Within optB86b-vdW on r2SCAN geometries, La solute in molybdenum silicide (Mo₃Si) [Pm-3n, #223] (rich limits set by the pure elements or spontaneous vacancies, ignoring other compounds) (remark: the same calculation in r2SCAN missed its lab check) is found to have an equilibrium activation energy for diffusion by the Mo vacancy mechanism, relative to its most stable site (Mo-rich limit) of 3.92 eV and a Si-rich equilibrium activation enthalpy of diffusion via V_Mo, with its most stable site as the zero of energy of 3.51 eV.
Within r2SCAN+rVV10//rev-vdW-DF2, splitting of CHCHC* into CHC* and CH* on the (211) face of iridium with preadsorbed oxygen at 5.5 × 10¹⁴ cm⁻² (1.09 nm² cell) (remark: not checked against measurements) is found to have a reaction energy for separately adsorbed reactants and products of -0.25 eV.
Within r2SCAN + T-matrix and Boltzmann transport, a substitutional Pb impurity at the In site in c-In₂O₃ (C2-symmetric In site, charge +1, no free-carrier scattering, 1e20 defects/cm³) (remark: this method missed its lab check on dopants that give free carriers; the defect's scattering is probably a little low) is found to have a lattice thermal conductivity (T = 300 K, boundary mean free path Λb = 20 nm) of 3.60 W/(m·K), a lattice thermal conductivity (T = 300 K, boundary mean free path Λb = 100 nm) of 5.91 W/(m·K) and a lattice thermal conductivity (T = 300 K, boundary mean free path Λb = 1000 nm) of 9.85 W/(m·K).
Within r2SCAN+rVV10, tetragonal (P42/nmc) HfO₂:La with La at a cation-site fraction of 6.25% and compensating V_O at an O-site fraction of 1.56% (clamped to the polar phase's (111) plane at +2% biaxial strain, in its own lowest orientation, one quasi-random Hf30La2O63 cell) (remark: this method missed its lab check; the tetragonal cell is distorted, and is tetragonal only on average) is found to have a relative energy with respect to the ferroelectric Pca2_1 film of 14.2 meV per formula unit.
Within r2SCAN, an In atom (bonded to 5 O; 3.86 Å from the defect) at an O vacancy (charge 0; the missing O was bonded to 4 In; nearest metals In at 1.8 Å, In at 2.1 Å, In at 2.3 Å, In at 2.7 Å and Ga at 3.7 Å) in a-In-Ga-O (cation ratio In:Ga = 2:1) (remark: such values missed their lab check, which had only other elements; a learned potential made the glass) is found to have a nuclear quadrupole interaction constant C_Q(¹¹⁵In) of 353 MHz and an EFG asymmetry parameter η of 0.26.
carbon substituting for oxygen near the interface of amorphous Al₂O₃ on amorphous InGaZnO₄ (2.8 Å into the amorphous InGaZnO4 from interface 1) was studied in TASK (remark: one site in one model; shallow levels aren't counted; includes a wider rearrangement of the stack), where its q(EF = E_VBM), a-InGaZnO₄ equals 6 e and its defect charge state with the Fermi level at the conduction band edge of amorphous InGaZnO₄ equals 4 e.
The Zn–Si complex (Zn_Ga–Si_Ga) in β-Ga₂O₃ [C2/m, #12] (charge 0, on the Ga site with 4 O at 1.84 to 1.87 Å, atom: Zn with 4 O at 1.90 to 1.99 Å, part of the defect) was studied in HSE06 ΔSCF on r2SCAN geometries (remark: such values missed their lab check, which had only other elements), where its Zn 2p core-level binding energy shift relative to substitutional Zn on the Ga site in charge state -1 equals 0.61 eV.
Within RPBE//rev-vdW-DF2, the reaction SiH3Cl* → SiH2Cl* + H* on Si-terminated NiSi2(111) precovered with 15.6 Ni per nm² (1.15 nm² cell) is found to have an activation energy from the adsorbed reactant of 0.14 eV, a reverse activation barrier from the separately adsorbed products of 0.19 eV and an ETS − E(gas-phase reactant) of -0.75 eV.
An ordered monolayer of the phosphonic acid C4H11O3P (R-PO(OH)2 → RPO3* + H2, R = butyl) on bare RuAl(110) (3.19 molecules per nm², 2 per cell) was studied in rev-vdW-DF2 (remark: this kind of calculation missed its lab check; r2SCAN+rVV10's magnetism here may be an artefact; the molecules pull a cation off the surface, and may etch it), where its d_SAM (top uncoated-surface atom to top adsorbate atom, excl. H) equals 7.2 Å.
Within HSE06 (partly with r2SCAN force constants) + T-matrix and Boltzmann transport, a substitutional C impurity at the Zr site in monoclinic O₂Zr (neutral, C relaxed off the site, like an interstitial beside a vacancy, 1e20 defects/cm³) (remark: the same calculation in r2SCAN missed its lab check; the host's anharmonic force constants fit less well than usual) is found to have an average phonon-defect scattering rate at 8 THz due to the mass difference only of 54 ns⁻¹.
Within HSE06 ΔSCF on r2SCAN+rVV10 geometries, a C atom (bonded to 3 H and Si, and to Si of the surface) of intact adsorbed SiMe4 on bare (0001)-oriented β-Si₃N₄ surface (coverage 0.67 per nm²) (remark: not checked against measurements; the surface is metastable, as it has a lower form; at best metastable, as a reacted form is lower) is found to have a core-level C 1s binding-energy shift (relative to C bonded to 3 H and Si in gaseous SiMe4) of 0.61 eV.
the reaction Mo((CH3)3CN)2* → Mo((CH3)3CN)* + (CH3)3CN* on Si-terminated Mo5Si3(110) was studied in optB88-vdW//rev-vdW-DF2 (remark: this method puts whole depositions too far uphill), where its reaction energy for separately adsorbed reactants and products equals -0.16 eV.
Within PBEsol on HSE06 geometries, the Li–Ga complex (Liᵢ–Ga_Si) in low quartz (O₂Si) (charge -1, spin 1/2, about C1 symmetry, nucleus: O with 1 Si at 1.57 Å and 1 Ga at 1.85 Å, 1.85 Å from the atom with the most spin) (remark: this charge is never the stable one) is found to have a ¹⁷O A_iso of -60.5 MHz, a ¹⁷O anisotropic HFCC A_aniso (A∥ = A_iso + 2A_aniso) of -5.70 MHz, a ¹⁷O NQCC of -4.11 MHz and a site spin magnetisation (Voronoi-cell integration) of 0.044 electrons.
Within ωB97X-D3(BJ), the transition state of the gas-phase ligand exchange Ti(CH3)2Cp2 + BH3 → TiH(CH3)Cp2 + BH2CH3 (singlet path) is found to have a Ti-C distance (breaking bond) of 2.17 Å, a Mayer bond order (MBO) of the Ti–C bond being broken of 0.96, a B-H distance (breaking bond) of 1.20 Å, a Mayer bond order (MBO) of the B–H bond being broken of 0.96, a length of the forming Ti–H bond of 3.17 Å and a Ti–H Mayer bond order (forming bond) of 0.00.
the Mo(110)/wz-Al₀.₆₇Sc₀.₃₃N(0001)/Mo(110) heterostructure under short-circuit conditions (8 cation planes thick, ordered alloy with zigzag chains of the rarer cation, bcc Mo strained to fit the film, abrupt single-domain model, with Pt in place of the metal of the electrode's first plane at its top interface, polarized toward the top interface) was studied in HSE06 band edges on the r2SCAN+rVV10 line-up (remark: this method missed its lab check; an electrode reconstructed), where its n-type Schottky barrier with polarisation pointing away from the interface equals 1.37 eV, its electron SBH at the interface on the head side of the polarization vector equals 1.95 eV, its p-type SBH (polarization away from the interface) equals 2.90 eV and its p-type SBH (polarization into the interface) equals 2.32 eV.
Within r2SCAN, an H atom (neighbours Zn at 1.71 Å (which has 3 O), In at 1.96 Å (5 O); nearest O at 2.69 and 2.70 Å) at an O vacancy holding one H (charge -1; as H on metal; the missing O was bonded to 2 In and 2 Zn; nearest metals Zn at 1.9 Å, In at 2.1 Å, In at 2.3 Å, Zn at 2.7 Å and Zn at 3.2 Å) in a-In-Zn-O (cation ratio In:Zn = 1:2) (remark: such values missed their lab check, which had only other elements; a learned potential made the glass; it may ionize in a larger cell; metals trap two of the electrons, and in HSE06 such forms are almost never as stable as charge +1) is found to have a C_Q(²H) of 0.066 MHz and an EFG asymmetry parameter η of 0.06.
Within harmonic transition-state theory on RPBE//rev-vdW-DF2, HCOOH* → HCO* + OH* on C₂H₅-precovered Ru(0001) (4.9 C₂H₅/nm²) (1.02 nm² cell) (remark: the layer has a lower arrangement that the search missed; the search may have missed a lower arrangement of the layer; the reactant is unbound in this method, so this means little) is found to have a log10 of the rate constant of the forward reaction in s⁻¹ at 200 °C of 4.6, a log10 of the rate constant of the forward reaction in s⁻¹ at 300 °C of 6.0 and a log10 of the rate constant of the forward reaction in s⁻¹ at 400 °C of 6.9.
Nb_2 on TiN(111):NH, with NH in all sites of the next N layer (lowest heaped or upright form) was studied in r2SCAN+rVV10 (remark: an idealized termination), where its minimum Nb-Nb interatomic distance in the cluster equals 2.35 Å, its shortest distance to a surface N atom equals 2.06 Å, its Q_Bader of the cluster equals 0.97 e, its net Hirshfeld spin moment of the cluster equals 1.8 μB and its cluster–substrate binding energy excluding the relaxation of the detached cluster (positive = bound) equals 3.92 eV.
A substitutional Mo impurity at the Al site in wurtzite AlN (charge 0, spin 1/2, about Cs symmetry, nucleus: N with 3 Al at 1.87 Å and 1 Mo at 2.22 Å, 2.22 Å from the atom with the most spin) was studied in DD-PBE0 on HSE06 geometries (remark: the ground state is unsure), where its isotropic hyperfine parameter A_iso of ¹⁴N equals -2.34 MHz, its ¹⁴N anisotropic hyperfine constant b (A∥ = a + 2b) equals 1.28 MHz, its quadrupolar coupling constant CQ for nitrogen-14 equals 0.89 MHz and its site spin magnetisation (Voronoi-cell integration) equals 0.019 electrons.
Within HISS, F on O's site in amorphous In-Ga-Zn oxide (In:Ga:Zn = 3:2:1) (at an O site originally bonded to Ga at 1.88 Å, Ga at 1.89 Å, In at 2.25 Å, In at 2.29 Å) (remark: a learned potential made the glass; not checked against measurements; one site in one model) is found to have a Fermi level, counted upwards from the conduction band minimum, at which the ion takes two electrons and parts into a neutral O vacancy and a distant ion (charge +1) of 0.36 eV.
An In atom (bonded to 6 O at 2.07 to 2.35 Å) (the higher in coupling of 2 such) in amorphous mixed oxide of indium, gallium and zinc in the atomic proportions 3:1:1 (defect-free, quenched sample 7) was studied in LAK on r2SCAN geometries (remark: such values missed their lab check, which had only other elements; a learned potential made the glass; the sign means little, as η is near 1), where its nuclear quadrupole interaction constant C_Q(¹¹⁵In) equals 201 MHz.
An Al atom (in a molecule with no bond to the surface; bonded to 3 C) of intact adsorbed Al2Me6 on hydroxyl-covered (0001) face of alpha-Al₂O₃ bearing 15.3 bridged OH groups per square nanometre (coverage 0.73 per nm²) was studied in PBEsol ΔSCF on r2SCAN+rVV10 geometries (remark: not checked against measurements; partly dissociated, with a bond stretched by over 18%), where its core-level Al 2p3/2 binding-energy shift (relative to Al bonded to 4 C in gaseous Al2Me6) equals -2.07 eV.
Within HSE06 on r2SCAN geometries, an O atom (bonded to 3 In; 3.39 Å from the defect) at an O vacancy (charge +2; the missing O was bonded to 3 In and 1 Ga; nearest metals In at 2.3 Å, In at 2.3 Å, Ga at 2.5 Å, In at 2.9 Å and Ga at 3.6 Å) in amorphous In-Ga oxide (In:Ga = 1:2) (remark: such values missed their lab check; a learned potential made the glass; includes a lasting rearrangement of the glass) is found to have a ¹⁷O C_Q of 5.79 MHz.
an Li atom inserted into amorphous W₅₀Si₂₀N₃₀ (relaxed from the largest voids, mean over sites) was studied in PBEsol on r2SCAN geometries (remark: not checked against measurements; a learned potential made the glass), where its solution energy with bulk lithium as the reference state equals -0.61 eV.